Computed values

clean α-Al2O3(1-102) surface, ordered monolayer of the sulfonic acid C6H6O3S (R-SO3H → RSO3* + H*, R = phenyl, H* on a surface anion), molecular coverage 4.11 nm⁻², 2 per periodic cell by optB88-vdW on rev-vdW-DF2 geometries (remark: this kind of calculation missed its lab check; such changes were mostly too negative) -> work function change upon coating (vacuum level shift, no band bending) -1.91 eV
bare hexagonal La2O3(0001), ordered monolayer of the phosphonic acid C10H6F17O3P (R-PO(OH)2 → RPO3H* + H*, R = 1H,1H,2H,2H-perfluorodecyl, H* on a surface anion), molecular coverage 3.74 nm⁻², 2 per periodic cell by BEEF-vdW on rev-vdW-DF2 geometries (remark: this kind of calculation missed its lab check; such changes were mostly too negative; protons moved, so the layer isn't quite the equation's product; includes a rearrangement of the surface) -> work function change upon coating (vacuum level shift, no band bending) 1.99 eV